With r2SCAN, we obtain for one hydrogen atom introduced into the amorphous MoN structure (mean over cells, without zero-point energy) (remark: not checked against measurements; an unconverged hop may be higher; for H in metallic glasses such barriers are mostly above the measured ones; a learned potential made the glass) an activation energy of permeation (per atom, from H2 gas) of 1.05 eV and an activation energy of diffusion of 1.38 eV.
With PBEsol on rescaled r2SCAN geometries, we obtain for an extra H atom in amorphous Ni50Zr50 (in one cell, at the highest saddle of the easiest endless path, with nearby atoms Ni 1.65, Zr 2.06, Zr 2.08, Zr 2.14 Å away, without zero-point energy) (remark: the same calculation in r2SCAN missed its lab check on diffusion barriers; for H in metallic glasses such barriers are mostly above the measured ones; a learned potential made the glass) an activation energy of permeation (per atom, from H2 gas) of -0.32 eV.
With PBEsol on rescaled r2SCAN geometries, we obtain for an extra F atom in amorphous Ti37Al27C36 (mean over cells, without zero-point energy) (remark: not checked against measurements; a cell of the glass isn't fully settled; for H in metallic glasses such barriers are mostly above the measured ones; a learned potential made the glass) an activation energy of permeation (per atom, from F2 gas) of -2.20 eV.
Calculations on an extra O atom in amorphous Ti35Si22N43 (in one cell, at the highest saddle of the easiest endless path, with nearby atoms Si 1.70, Ti 1.98, Ti 2.09 Å away, without zero-point energy) with r2SCAN (remark: not checked against measurements; for H in metallic glasses such barriers are mostly above the measured ones; a learned potential made the glass) yield an activation energy of permeation (per atom, from triplet O2 gas) of -2.60 eV.